Simulation summary

| Compound | Symmetry | Case | Method | Remark | Result |
|---|---|---|---|---|---|
| normal spinel MgAl2O4 | - | N_i center | DD-RSH-CAM | - | distance from the N atom to its nearest neighbour, O (charge +3) 1.19 Å; distance from the N atom to its nearest neighbour, O (charge +1) 1.21 Å; distance from the N atom to its nearest neighbour, O (charge 0) 1.32 Å; distance from the N atom to its nearest neighbour, O (charge -1) 1.46 Å; distance from the N atom to its nearest neighbour, Al (charge -3) 1.76 Å |
| Si–O bond cleavage in Si(OH)3-OSi(OH)3 (a cluster model of SiO2) by HF2⁻ in aqueous solution | - | no further explicit waters, etchant at 1 mol/L, associative path | ωB97M-V/SMD//B3LYP-D4 | this method missed its lab check; with so few waters the separated reactants lie too high, so the etchant seems too reactive | Gibbs energy barrier at 25 °C (largest rise from the reactants or any minimum reached first) 43.9 kJ/mol; log10 of the Eyring rate per bond in s⁻¹ (25 °C, 1 mol/L of etchant) 5.1; log10 of the second-order Eyring rate constant per bond in L mol⁻¹ s⁻¹ (25 °C, dilute limit) 8.7 |
| hexagonal LaNi4B | P6/mmm, #191 | structure optimized with r2SCAN | r2SCAN + Boltzmann transport with a constant mean free path | this method missed its lab check; so anisotropic that a polycrystal's value can lie far from the mean | apparent carrier density from the size of the mean Hall coefficient at 295 K 2.13 ×10²² cm⁻³; Hall mobility at 295 K per nm of mean free path 1.75 cm²/(V s) |
| cubic GaP | F-43m, #216 | In_Ga at the ISF on the (111) plane, q = 0, with respect to the same defect in the bulk | r2SCAN (VASP) | not checked against measurements | site energy (0.4 Å from the fault's middle towards the cation face, in hexagonal stacking) -0.043 eV; site energy (2.8 Å from the fault's middle towards the anion face, in hexagonal stacking) -0.027 eV; site energy (3.6 Å from the fault's middle towards the cation face, in cubic stacking) -0.014 eV; site energy (5.9 Å from the fault's middle towards the anion face, in cubic stacking) 0.001 eV; site energy (9.9 Å from the fault's middle towards the cation face, in cubic stacking) 0.000 eV |
| non-crystalline Al2O3 with 7.2 surface OH groups per square nanometer | - | reaction PH3 → PH2* + H* (with the H going to the surface's O), A = 1.11 nm², P = 10 Pa | transition-state theory on r2SCAN+rVV10 | this method missed its lab check on sticking probabilities; includes a surface proton's move; one patch of a glass that a learned potential made; other bonds change too; the slab has a lower form | Arrhenius activation energy of the reaction from the adsorbed state (250 °C) 1.25 eV; log10 of the prefactor of the reaction from the adsorbed state in s⁻¹ (250 °C) 12.3; log10 of the rate constant of the reaction from the adsorbed state in s⁻¹ (250 °C) 0.2; log10 of the forward rate per site in s⁻¹, ignoring the reverse reaction (250 °C) -6.4 |
| aqueous [Mn(HPO4)(H2O)5] | - | octahedral, sextet, ligand bound by 1 phosphoryl O, protonated at phosphoryl O; ligand, in any protonation state: phosphate | ωB97M-V/SMD//B3LYP-D4 with no outer waters | - | intrinsic atomic orbital charge on Mn 1.45 e; intrinsic atomic orbital charge on the HPO4 ligand -1.68 e; mean intrinsic atomic orbital charge per water ligand 0.05 e; intrinsic atomic orbital charge on the most positive H 0.432 e; spin population on Mn 4.80 |
| monoclinic HfO2 | P21/c | Zr on Hf's site next to a vacancy of O, on the O site with 4 Hf neighbours at a mean 2.20 Å, net spin 0 μB at charge 0 and 1 μB at charge -1 | DFT (r2SCAN) | the host also self-traps holes; such energies were too low in their lab check | vertical emission energy if radiative (hole capture at charge -1) 3.56 eV |
| SiC | P63mc | P on C's site at the quadruple Shockley stacking fault (4,4) on (0001), 4H polytype, Zhdanov numbers counted towards the Si face, charge +1 | PBEsol on rescaled r2SCAN geometries (VASP) | not checked against measurements; uncertain by about 0.01 eV from the potential step across the fault | segregation energy (on the site nearest the fault plane, negative if bound, from the bulk's cubic site, from the side of the polar fault on which the guest's energy is lower) 0.147 eV; segregation energy (on the lowest site near the fault, negative if bound, from the bulk's cubic site, from the side of the polar fault on which the guest's energy is lower) 0.104 eV |